Simulation summary

Crystal & Case & Functional & Remark & Log10 of the net rate per site in s⁻¹, ignoring competing reactions (150 °C) & Log10 of the net rate per site in s⁻¹, ignoring competing reactions (250 °C) & Log10 of the net rate per site in s⁻¹, ignoring competing reactions (350 °C) \\
\hline
amorphous SiO2 with 4.1 OH per nm² & reaction Mo(CO)6 → Mo(CO)5* + CO at a full inhibitor layer of acetic acid (bound by AcOH + OH* → C2H3O2* + H2O; 3.4 per nm²), less one molecule per cell,, 1.45 nm² cell, gas at 10 Pa & transition-state theory on rev-vdW-DF2//r²SCAN+rVV10 & not checked against measurements; one patch of a glass that a learned potential made; the slab has a lower form; with estimated vibrations & -11.1 & -8.9 & -7.4 \\